DFT results

Formula; Space group; System; Functional; Remark; Result; experiment
Ca3SbN; P63/mmc; (11-20) surface; r2SCAN+rVV10; -; surface energy σ 1.07 J m⁻²; -
orthorhombic Bi2SiO5; #36; (310) surface plane; r²SCAN; -; IP 6.09 eV; -
half-Heusler NdPdBi; -; -; HSE; 4f levels left out; calculated bandgap energy 0.34 eV; -
Cu2S; P43212; wavelength: 530, thickness: 500, diameter: 5, bias: 0, gap: HSE06, bands: semilocal, hole mobility: 2.7; HSE06, without spin-orbit coupling; with an input set by hand; calculated energy gap of the photodiode's absorbing layer 1.47 eV; -
monoclinic GaAlO3; #12; temperature: 300; r²SCAN; -; "largest eigenvalue of κ_lat (r2SCAN, phonon BTE, T = 300 K) 36.11 W/(m K); average LTC at 300 K excluding isotope scattering, from r2SCAN Boltzmann transport calculations 26.75 W/(m K); fractional four-phonon contribution to the inverse lifetime of heat-carrying phonons at 300 K from Boltzmann transport theory at the r2SCAN level 2.9 %; thermal-conductivity-weighted median phonon mean free path at 300 K from r2SCAN BTE calculations 74.3 nm; lattice contribution to the thermal conductivity along a at 300 K (Boltzmann transport, r2SCAN functional) 19.45 W/(m K); lattice thermal conductivity along the b axis at 300 K (BTE, r2SCAN) 36.11 W/(m K)"; -
monoclinic BiScO4; #13; -; r²SCAN; -; high-frequency dielectric constant ε∞ (r2SCAN) 5.42; -
orthorhombic CaCuIn2; #63; -; GGA-PBEsol; -; formation enthalpy -0.36 eV/atom; -
double perovskite Sr2NdBiO6; -; -; r²SCAN; 4f moments left out; net magnetic moment μ 0.00 μ_B/atom; -
tetragonal HgF; #139; -; r2SCAN+D4; -; "crystallographic density Dx 10.04 g/cm3; decomposition energy ΔEd (compound minus competing phases) -103 meV/atom"; density = 8.73 g/cm³
Sc2TeO6; P321; -; HSE; -; net magnetic moment μ 0.00 μ_B/atom; -
tetragonal VWO5; #85; -; r2SCAN+U+rVV10; -; K0 36 GPa; -
orthorhombic Sc6Ru5Ag; #71; -; a learned potential, harmonic, on a structure that the potential relaxed and DFT didn't; -; "minimum optical mode frequency at Γ from a machine-learning force field (MLFF, imaginary modes negative) 107 cm^-1; highest Γ-point phonon frequency without LO-TO splitting (machine-learning potential) 292 cm^-1; minimum phonon frequency over cell-doubling q-points with a machine-learned interatomic potential (negative values denote imaginary frequencies) 66 cm^-1; frequency of the most unstable phonon mode with a machine-learned interatomic potential (negative, or 0 if all modes are stable) 0 cm^-1; MLIP maximum phonon frequency 313 cm^-1; mean phonon frequency ⟨ω⟩ (MLIP) 182 cm^-1"; -